Computed values

Li2MgPb (Fm-3m, cubic), r2SCAN structure
functional: PBEsol + Boltzmann transport with a constant relaxation time
remark: the same calculation in r2SCAN missed its lab check on Hall coefficients for a constant mean free path; the mean Hall coefficient's sign depends on the scattering that is assumed
normal Hall coefficient at 295 K (low field, negative for n-type conduction): -1.68 ×10⁻¹⁰ m³/C

MoAl4 (Cm, monoclinic), r2SCAN structure, axes c < a < b
functional: HSE06 + Boltzmann transport with a constant relaxation time
remark: the same calculation in r2SCAN missed its lab check on Hall coefficients for a constant mean free path; the mean Hall coefficient's sign depends on the scattering that is assumed; so anisotropic that a polycrystal's value can lie far from the mean
295 K ordinary Hall coeff. (low field, avg. over directions, − for electrons, + for holes): -3.76 ×10⁻¹⁰ m³/C

antiperovskite Y3AlC, r2SCAN structure
functional: PBEsol + Boltzmann transport with a constant mean free path
remark: the same calculation in r2SCAN missed its lab check; its Fermi surface is small, so slight doping could change this greatly
normal Hall coefficient at 295 K (low field, negative for n-type conduction): -85.9 ×10⁻¹⁰ m³/C

antiperovskite Y3TlC (Pm-3m, cubic), r2SCAN structure
functional: HSE06 + Boltzmann transport with a constant relaxation time
remark: the same calculation in r2SCAN missed its lab check on Hall coefficients for a constant mean free path; its Fermi surface is small, so slight doping could change this greatly
normal Hall coefficient at 295 K (low field, negative for n-type conduction): -231 ×10⁻¹⁰ m³/C

RhIn3 (P42/mnm, tetragonal), r2SCAN structure
functional: LAK + Boltzmann transport with a constant relaxation time
remark: the same calculation in r2SCAN missed its lab check on Hall coefficients for a constant mean free path; a component's sign depends on the scattering that is assumed
ordinary low-field Hall coefficient RH for B ∥ a at 295 K (negative for electrons): -3.92 ×10⁻¹⁰ m³/C
295 K low-field ordinary Hall coefficient (B along c, electrons negative, holes positive): -20.2 ×10⁻¹⁰ m³/C
295 K ordinary Hall coeff. (low field, avg. over directions, − for electrons, + for holes): -9.34 ×10⁻¹⁰ m³/C

ThCr2Si2-type YIr2Si2, r2SCAN structure
functional: r2SCAN+SOC + Boltzmann transport with a constant relaxation time
remark: the same calculation in r2SCAN missed its lab check on Hall coefficients for a constant mean free path
ordinary low-field Hall coefficient RH for B ∥ a at 295 K (negative for electrons): 5.67 ×10⁻¹⁰ m³/C
295 K low-field ordinary Hall coefficient (B along c, electrons negative, holes positive): 4.21 ×10⁻¹⁰ m³/C
295 K ordinary Hall coeff. (low field, avg. over directions, − for electrons, + for holes): 5.19 ×10⁻¹⁰ m³/C

D022 Al3V (I4/mmm), r2SCAN structure
functional: HSE06 + Boltzmann transport with a constant mean free path
remark: the same calculation in r2SCAN missed its lab check; its Fermi surface is small, so slight doping could change this greatly; the mean Hall coefficient's sign depends on the scattering that is assumed
ordinary low-field Hall coefficient RH for B ∥ a at 295 K (negative for electrons): -33.4 ×10⁻¹⁰ m³/C
295 K low-field ordinary Hall coefficient (B along c, electrons negative, holes positive): 84.2 ×10⁻¹⁰ m³/C
295 K ordinary Hall coeff. (low field, avg. over directions, − for electrons, + for holes): 5.83 ×10⁻¹⁰ m³/C

cubic perovskite BaNbO3 (Pm-3m), r2SCAN structure
functional: r2SCAN+SOC + Boltzmann transport with a constant mean free path
remark: the same calculation in r2SCAN missed its lab check
normal Hall coefficient at 295 K (low field, negative for n-type conduction): -3.23 ×10⁻¹⁰ m³/C

YCd3 (Cmcm, orthorhombic), r2SCAN structure, axes c < a < b
functional: PBEsol + Boltzmann transport with a constant relaxation time
remark: the same calculation in r2SCAN missed its lab check on Hall coefficients for a constant mean free path; the mean Hall coefficient's sign depends on the scattering that is assumed
ordinary low-field Hall coefficient RH for B ∥ a at 295 K (negative for electrons): -1.48 ×10⁻¹⁰ m³/C
295 K ordinary Hall coeff. (low field, B along b, − for electrons, + for holes): -1.34 ×10⁻¹⁰ m³/C
295 K low-field ordinary Hall coefficient (B along c, electrons negative, holes positive): 0.191 ×10⁻¹⁰ m³/C
295 K ordinary Hall coeff. (low field, avg. over directions, − for electrons, + for holes): -0.876 ×10⁻¹⁰ m³/C

MoNi4 (I4/m), r2SCAN structure
functional: LAK + Boltzmann transport with a constant mean free path
remark: the same calculation in r2SCAN missed its lab check
ordinary low-field Hall coefficient RH for B ∥ a at 295 K (negative for electrons): 0.580 ×10⁻¹⁰ m³/C
295 K low-field ordinary Hall coefficient (B along c, electrons negative, holes positive): 1.84 ×10⁻¹⁰ m³/C
295 K ordinary Hall coeff. (low field, avg. over directions, − for electrons, + for holes): 1.00 ×10⁻¹⁰ m³/C

HfAg (P4/nmm, tetragonal)
functional: RPBE + Boltzmann transport with electron-phonon scattering
remark: the same calculation in r2SCAN missed its lab check on Hall coefficients for a constant mean free path
ordinary low-field Hall coefficient RH for B ∥ a at 295 K (negative for electrons): 1.59 ×10⁻¹⁰ m³/C
295 K low-field ordinary Hall coefficient (B along c, electrons negative, holes positive): 0.646 ×10⁻¹⁰ m³/C
295 K ordinary Hall coeff. (low field, avg. over directions, − for electrons, + for holes): 1.27 ×10⁻¹⁰ m³/C
phonon-limited Hall mobility at 295 K from direction-averaged transport coefficients: 7.2 cm² V⁻¹ s⁻¹

Ca3TlN (Pm-3m), r2SCAN structure
functional: LAK + Boltzmann transport with a constant mean free path
remark: the same calculation in r2SCAN missed its lab check; the mean Hall coefficient's sign depends on the scattering that is assumed
normal Hall coefficient at 295 K (low field, negative for n-type conduction): -0.297 ×10⁻¹⁰ m³/C

Y2Al3Si2 (C2/m, monoclinic), r2SCAN structure, axes b < c < a
functional: PBEsol + Boltzmann transport with a constant mean free path
remark: the same calculation in r2SCAN missed its lab check
295 K ordinary Hall coeff. (low field, avg. over directions, − for electrons, + for holes): 4.92 ×10⁻¹⁰ m³/C

B2 PdBe, r2SCAN structure
functional: PBEsol + Boltzmann transport with a constant mean free path
remark: the same calculation in r2SCAN missed its lab check; the lattice has imaginary phonons at 295 K in one or more functionals; the mean Hall coefficient's sign depends on the scattering that is assumed
normal Hall coefficient at 295 K (low field, negative for n-type conduction): -0.767 ×10⁻¹⁰ m³/C

C14 MoBe2 (P63/mmc, hexagonal), r2SCAN structure
functional: LAK + Boltzmann transport with a constant mean free path
remark: the same calculation in r2SCAN missed its lab check; the mean Hall coefficient's sign depends on the scattering that is assumed
ordinary low-field Hall coefficient RH for B ∥ a at 295 K (negative for electrons): 1.69 ×10⁻¹⁰ m³/C
295 K low-field ordinary Hall coefficient (B along c, electrons negative, holes positive): 4.15 ×10⁻¹⁰ m³/C
295 K ordinary Hall coeff. (low field, avg. over directions, − for electrons, + for holes): 2.51 ×10⁻¹⁰ m³/C

Ni3Ti-type TiPd3, r2SCAN structure
functional: PBEsol + Boltzmann transport with a constant relaxation time
remark: the same calculation in r2SCAN missed its lab check on Hall coefficients for a constant mean free path
ordinary low-field Hall coefficient RH for B ∥ a at 295 K (negative for electrons): 29.9 ×10⁻¹⁰ m³/C
295 K low-field ordinary Hall coefficient (B along c, electrons negative, holes positive): 45.8 ×10⁻¹⁰ m³/C
295 K ordinary Hall coeff. (low field, avg. over directions, − for electrons, + for holes): 35.2 ×10⁻¹⁰ m³/C

D024 TiPt3, r2SCAN structure
functional: LAK + Boltzmann transport with a constant relaxation time
remark: the same calculation in r2SCAN missed its lab check on Hall coefficients for a constant mean free path
ordinary low-field Hall coefficient RH for B ∥ a at 295 K (negative for electrons): 69.6 ×10⁻¹⁰ m³/C
295 K low-field ordinary Hall coefficient (B along c, electrons negative, holes positive): 156 ×10⁻¹⁰ m³/C
295 K ordinary Hall coeff. (low field, avg. over directions, − for electrons, + for holes): 98.5 ×10⁻¹⁰ m³/C

CaZnGe (P63/mmc, hexagonal), r2SCAN structure
functional: HSE06 + Boltzmann transport with a constant relaxation time
remark: the same calculation in r2SCAN missed its lab check on Hall coefficients for a constant mean free path; its Fermi surface is small, so slight doping could change this greatly; the mean Hall coefficient's sign depends on the scattering that is assumed
ordinary low-field Hall coefficient RH for B ∥ a at 295 K (negative for electrons): 196 ×10⁻¹⁰ m³/C
295 K low-field ordinary Hall coefficient (B along c, electrons negative, holes positive): 1080 ×10⁻¹⁰ m³/C
295 K ordinary Hall coeff. (low field, avg. over directions, − for electrons, + for holes): 493 ×10⁻¹⁰ m³/C

LuAgSn (P-62m, hexagonal), r2SCAN structure
functional: r2SCAN + Boltzmann transport with a constant mean free path
remark: this method missed its lab check; the bands' parts of the mean Hall coefficient nearly cancel, so unequal scattering could change even its sign; so anisotropic that a polycrystal's value can lie far from the mean
ordinary low-field Hall coefficient RH for B ∥ a at 295 K (negative for electrons): -25.3 ×10⁻¹⁰ m³/C
295 K low-field ordinary Hall coefficient (B along c, electrons negative, holes positive): 51.7 ×10⁻¹⁰ m³/C
295 K ordinary Hall coeff. (low field, avg. over directions, − for electrons, + for holes): 0.341 ×10⁻¹⁰ m³/C

β-V2H (C2/m, monoclinic), r2SCAN structure, axes b < a < c
functional: HSE06 + Boltzmann transport with a constant relaxation time
remark: the same calculation in r2SCAN missed its lab check on Hall coefficients for a constant mean free path; the lattice has imaginary phonons at 295 K in one or more functionals
295 K ordinary Hall coeff. (low field, avg. over directions, − for electrons, + for holes): 1.41 ×10⁻¹⁰ m³/C

SrAu2Ga2 (P4/nmm), r2SCAN structure
functional: PBEsol + Boltzmann transport with a constant mean free path
remark: the same calculation in r2SCAN missed its lab check; the mean Hall coefficient's sign depends on the scattering that is assumed; so anisotropic that a polycrystal's value can lie far from the mean
ordinary low-field Hall coefficient RH for B ∥ a at 295 K (negative for electrons): 0.468 ×10⁻¹⁰ m³/C
295 K low-field ordinary Hall coefficient (B along c, electrons negative, holes positive): 0.139 ×10⁻¹⁰ m³/C
295 K ordinary Hall coeff. (low field, avg. over directions, − for electrons, + for holes): 0.358 ×10⁻¹⁰ m³/C

Na2In (C2221, orthorhombic), r2SCAN structure, axes a < c < b
functional: r2SCAN + Boltzmann transport with a constant mean free path
remark: this method missed its lab check; its Fermi surface is small, so slight doping could change this greatly
ordinary low-field Hall coefficient RH for B ∥ a at 295 K (negative for electrons): -87.1 ×10⁻¹⁰ m³/C
295 K ordinary Hall coeff. (low field, B along b, − for electrons, + for holes): -213 ×10⁻¹⁰ m³/C
295 K low-field ordinary Hall coefficient (B along c, electrons negative, holes positive): -351 ×10⁻¹⁰ m³/C
295 K ordinary Hall coeff. (low field, avg. over directions, − for electrons, + for holes): -217 ×10⁻¹⁰ m³/C

HfV2H4 (I41/a, tetragonal), r2SCAN structure
functional: PBEsol + Boltzmann transport with a constant relaxation time
remark: the same calculation in r2SCAN missed its lab check on Hall coefficients for a constant mean free path
ordinary low-field Hall coefficient RH for B ∥ a at 295 K (negative for electrons): 0.756 ×10⁻¹⁰ m³/C
295 K low-field ordinary Hall coefficient (B along c, electrons negative, holes positive): 0.130 ×10⁻¹⁰ m³/C
295 K ordinary Hall coeff. (low field, avg. over directions, − for electrons, + for holes): 0.547 ×10⁻¹⁰ m³/C

NiSbS (P213), r2SCAN structure
functional: HSE06 + Boltzmann transport with a constant mean free path
remark: the same calculation in r2SCAN missed its lab check; the mean Hall coefficient's sign depends on the scattering that is assumed; may not be converged
normal Hall coefficient at 295 K (low field, negative for n-type conduction): 6.39 ×10⁻¹⁰ m³/C